{"formula": "Zn2HgO3", "sg": "Fdd2, No. 43", "case": "Ga atom occupying a Zn lattice site (site 1 of 3), 1 out of 8", "xc": "HSE06 hybrid DFT", "remark": "doubtful", "theoretical largest gap near E_F [eV]": 0.517}
{"formula": "Ag4Cu", "sg": "Pmmm", "case": "(110) surface, 4.5 Å film", "xc": "HSE06 hybrid DFT", "electron work function [eV]": 4.54}
{"formula": "Cu4Cd2Si2Te3S5", "sg": "Pm", "xc": "DFT-LDA", "remark": "doubtful: the gap is so narrow that the bands may be crossed or inverted", "theoretical band-gap energy [eV]": 0.03}
{"formula": "In2TeSe", "sg": "P-3m1", "case": "sheet, 1 layer", "xc": "HSE06+D3(BJ)", "theoretical band-gap energy [eV]": 1.91}